Simulation summary

[optB88-vdW] hexagonal BaBr2 [P-62m]: formation energy = -2.65 eV/atom [observed: BaBr2 (Pnma): formation enthalpy = -757.3 kJ/mol (298 K)]
[HSE] MoN4TiZr2 [P3m1, No. 156] (remark: doubtful): formation energy = -1.11 eV/atom
[SCAN+rVV10] CoPRh [F-43m, No. 216]: formation energy = -0.63 eV/atom
[OFR2] AuGe2Zr [P4/mmm, No. 123]: formation energy = -0.38 eV/atom
[PET-MAD-S 1.6 (machine-learned potential)] Ag2GeSeTe3Zn [Cm, No. 8]: formation energy = -0.25 eV/atom
[LDA] RbLiBr2 [R-3m]: formation energy = -1.84 eV/atom
[r²SCAN] Na2LiN9 [C2/m]: formation energy = -0.13 eV/atom
[HSE] AlCaCu2Ga [I-4m2, No. 119]: formation energy = -0.27 eV/atom